DFT results

With DFT (r2SCAN), we obtain for magnesium silicide (P4/nmm) an interband ε_2 at 0.5 eV of 3.7, an interband ε_2 at 0.75 eV of 2.0, an interband ε_2 at 1 eV of 1.0, an interband ε_2 at 1.25 eV of 1.8, an interband ε_2 at 1.5 eV of 5.7 and an interband ε_2 at 2 eV of 22. Calculations on BaAg12 (I4/mmm) with DFT (r2SCAN) yield an interband ε_2 at 0.5 eV of 125, an interband ε_2 at 0.75 eV of 67, an interband ε_2 at 1 eV of 53, an interband ε_2 at 1.25 eV of 26, an interband ε_2 at 1.5 eV of 16 and an interband ε_2 at 2 eV of 6.9. With DFT (r2SCAN), we obtain for Mg5PdAg4 (P4/mmm) an interband ε_2 at 3 eV of 4.8 and an interband ε_2 at 5 eV of 2.6. With DFT (r2SCAN), we obtain for Ir2CrGa (P4/mmm) an interband ε_2 at 3 eV of 29 and an interband ε_2 at 5 eV of 8.3. Calculations on La3Mg2Ag3 (P63/mcm) with DFT (r2SCAN) yield an interband ε_2 at 0.5 eV of 85, an interband ε_2 at 0.75 eV of 57, an interband ε_2 at 1 eV of 37, an interband ε_2 at 1.25 eV of 30, an interband ε_2 at 1.5 eV of 27 and an interband ε_2 at 2 eV of 15. Calculations on La2NiN (Cmcm) with DFT (r2SCAN) yield an interband ε_2 at 0.5 eV of 35, an interband ε_2 at 0.75 eV of 25, an interband ε_2 at 1 eV of 20, an interband ε_2 at 1.25 eV of 16, an interband ε_2 at 1.5 eV of 16 and an interband ε_2 at 2 eV of 15. With DFT (r2SCAN), we obtain for ordered LaGa0.5Al1.5 (Pmm2) an interband ε_2 at 0.5 eV of 11, an interband ε_2 at 0.75 eV of 12, an interband ε_2 at 1 eV of 15, an interband ε_2 at 1.25 eV of 22, an interband ε_2 at 1.5 eV of 20 and an interband ε_2 at 2 eV of 16. Calculations on VIr3 (Pmmn) with DFT (r2SCAN) yield an interband ε_2 at 0.5 eV of 30, an interband ε_2 at 0.75 eV of 36, an interband ε_2 at 1 eV of 47, an interband ε_2 at 1.25 eV of 57, an interband ε_2 at 1.5 eV of 50 and an interband ε_2 at 2 eV of 49. Calculations on BaMg9In2 (I41/amd) with DFT (r2SCAN) yield an interband ε_2 at 0.5 eV of 80, an interband ε_2 at 0.75 eV of 64, an interband ε_2 at 1 eV of 62, an interband ε_2 at 1.25 eV of 61, an interband ε_2 at 1.5 eV of 44 and an interband ε_2 at 2 eV of 24. Calculations on HfTaMo (I4mm) with DFT (r2SCAN) yield an interband ε_2 at 3 eV of 20 and an interband ε_2 at 5 eV of 15. Calculations on Ca4Mg3Ag (P4/mmm) with DFT (r2SCAN) yield an interband ε_2 at 0.5 eV of 25, an interband ε_2 at 0.75 eV of 7.0, an interband ε_2 at 1 eV of 4.3, an interband ε_2 at 1.25 eV of 10, an interband ε_2 at 1.5 eV of 7.3 and an interband ε_2 at 2 eV of 6.8. With DFT (r2SCAN), we obtain for Ca4In2N (I41/amd) an interband ε_2 at 3 eV of 12 and an interband ε_2 at 5 eV of 4.6. Calculations on LiTa2H6 (C2/m) with DFT (r2SCAN) yield an interband ε_2 at 0.5 eV of 12, an interband ε_2 at 0.75 eV of 9.4, an interband ε_2 at 1 eV of 5.3, an interband ε_2 at 1.25 eV of 3.8, an interband ε_2 at 1.5 eV of 9.2 and an interband ε_2 at 2 eV of 14. Calculations on ordered Ba0.2Sr0.8NbO3 (P4/mmm) with DFT (r2SCAN) yield an interband ε_2 at 0.5 eV of 1.2, an interband ε_2 at 0.75 eV of 0.32, an interband ε_2 at 1 eV of 0.13, an interband ε_2 at 1.25 eV of 0.07, an interband ε_2 at 1.5 eV of 0.03 and an interband ε_2 at 2 eV of 0.01. Calculations on Ir2ZnGa2 (P4/mbm) with DFT (r2SCAN) yield an interband ε_2 at 0.5 eV of 61, an interband ε_2 at 0.75 eV of 41, an interband ε_2 at 1 eV of 22, an interband ε_2 at 1.25 eV of 16, an interband ε_2 at 1.5 eV of 19 and an interband ε_2 at 2 eV of 14. Calculations on MgNi3B2 (P6422) with DFT (r2SCAN) yield an interband ε_2 at 3 eV of 11 and an interband ε_2 at 5 eV of 8.3. Calculations on BaSr3Pt8 (R3m) with DFT (r2SCAN) yield an interband ε_2 at 3 eV of 9.1 and an interband ε_2 at 5 eV of 7.5. Calculations on TaTe3 (P21/m) with r²SCAN+rVV10 yield an interband ε_2 at 3 eV of 10 and an interband ε_2 at 5 eV of 11. Calculations on Ca2MgPd4Ge3 (P-4m2) with DFT (r2SCAN) yield an interband ε_2 at 3 eV of 6.0 and an interband ε_2 at 5 eV of 5.5. With r²SCAN+rVV10, we obtain for LiRaPo2 (P4/nmm) an interband ε_2 at 0.5 eV of 1.1, an interband ε_2 at 0.75 eV of 0.34, an interband ε_2 at 1 eV of 0.30, an interband ε_2 at 1.25 eV of 0.48, an interband ε_2 at 1.5 eV of 0.52 and an interband ε_2 at 2 eV of 0.62. Calculations on RhPt2Ge4 (R-3m) with DFT (r2SCAN) yield an interband ε_2 at 3 eV of 15 and an interband ε_2 at 5 eV of 8.6. With DFT (r2SCAN), we obtain for BaZn3Ga2 (C2/m) an interband ε_2 at 3 eV of 18 and an interband ε_2 at 5 eV of 4.3. Calculations on ScHf4P5 (R-3m) with DFT (r2SCAN) yield an interband ε_2 at 0.5 eV of 95, an interband ε_2 at 0.75 eV of 32, an interband ε_2 at 1 eV of 16, an interband ε_2 at 1.25 eV of 10, an interband ε_2 at 1.5 eV of 7.5 and an interband ε_2 at 2 eV of 7.8. Calculations on Ta14NbRu (Cmmm) with DFT (r2SCAN) yield an interband ε_2 at 0.5 eV of 115, an interband ε_2 at 0.75 eV of 42, an interband ε_2 at 1 eV of 20, an interband ε_2 at 1.25 eV of 15, an interband ε_2 at 1.5 eV of 17 and an interband ε_2 at 2 eV of 15.